We ran scalar-relativistic PBE0 on a single gas-phase pair of neutral N and Tc atoms (lowest electronic state found, classical scattering by the repulsive part of the potential, by centre-of-mass energy) (remark: not checked against measurements) and found that its transport cross-section σtr at E = 100 eV is 2.38 Å², its transport cross-section σtr at E = 300 eV is 1.50 Å², its transport cross-section σtr at E = 1000 eV is 0.744 Å² and its transport cross-section σtr at E = 3000 eV is 0.332 Å².
When the gas-phase dissociative electron attachment e⁻ + MoMeF3 → MoMeF2⁻ + F is calculated with ωB97M-V//ωB97X-D3(BJ) (remark: not checked against measurements), the thermodynamic threshold (T = 0 K) is 4.03 eV.
We ran ωB97X-D3(BJ) on gaseous styrene⁺ (doublet, cation of: styrene) and found that its d(C-H) is 1.093 angstrom, its shortest C–C bond length is 1.374 angstrom and its length of the longest carbon–carbon bond is 1.439 angstrom.
When the initial uptake of Hf(NO3)4 after the inhibitor aniline (100 Pa; a layer with a one-molecule gap in each cell wherever it stays) on clean W(110) compared with amorphous SiO₂ with an OH density of 4.1 nm⁻² (precursor at 10 Pa) is calculated with transition-state theory on optB88-vdW//r²SCAN+rVV10 (no better than guessing on published processes) (remark: r2SCAN+rVV10 missed its lab check on sticking probabilities; first steps on ideal surfaces, not a film's selectivity; one patch of a glass that a learned potential made; the limits are for a further step that takes 1 s or no time; the slab has a lower form; this approach missed its lab check on selectivity; uptake on W(110) may be too high), the lower bound on the orders of magnitude by which uptake is faster on W(110) than on SiO₂ at 150 °C is 0.0 and the upper bound of log_10(r_W(110)/r_SiO₂), r = uptake rate, at 150 °C is 1.5.
We ran B3LYP-D4/C-PCM with no outer waters on [In(SO₄)₂(H₂O)₄]⁻ in aqueous solution (octahedral, singlet, ligand bound by 2 sulfuryl O; ligand, in any protonation state: sulfate) and found that its bond distance d(O–H) for the H with the most positive atomic charge is 0.972 angstrom, its ZPVE is 355.4 kJ/mol and its In coordination number is 6.
When one H2O molecule in amorphous-phase HfSiO₄ (at one cell's lowest site, centred 2.01 Å from the nearest atom of the undisturbed glass, closest contact H to O 1.41 Å, at rest) is calculated with r²SCAN+rVV10 (remark: a learned potential made the glass; bonds of the glass change; for the intact gas, which may also react with the glass), the harmonic vibrational frequency of the guest's highest mode with the glass atoms frozen is 3380 cm-1, the 2nd highest harmonic eigenfrequency of the guest with the glass immobilised is 2360 cm-1, the guest harm. vib. freq. (3rd highest, glass fixed) is 1520 cm-1, the rigid-host harmonic frequency ω of guest mode 4 (in descending order of frequency) is 1090 cm-1, the rigid-host harmonic frequency ω of guest mode 5 (in descending order of frequency) is 850 cm-1 and the rigid-host harmonic frequency ω of guest mode 6 (in descending order of frequency) is 730 cm-1.
We ran r²SCAN+rVV10 on a C atom (bonded to 3 H and C; one of 3 alike) of intact adsorbed tBuNH2 on adsorbate-free Ru (0001) facet (coverage 0.99 per nm²) and found that its minimum bond distance r_min(C–H) is 1.09 angstrom, its max. C-H bond distance is 1.10 angstrom, its C–C bond length is 1.52 angstrom and its vertical distance above the highest heavy atom of the adsorbate-free surface is 3.2 angstrom.
When C at the Σ13 (510)[001] symmetric tilt grain boundary in fcc Cu (one solute atom per 0.98 nm²) is calculated with RPBE (remark: only its sign in r2SCAN was checked against measurements), the change in ideal work of separation per segregant atom, Rice-Wang thermodynamic model, segregant remaining at its as-fractured site (negative if embrittling) is -0.11 eV.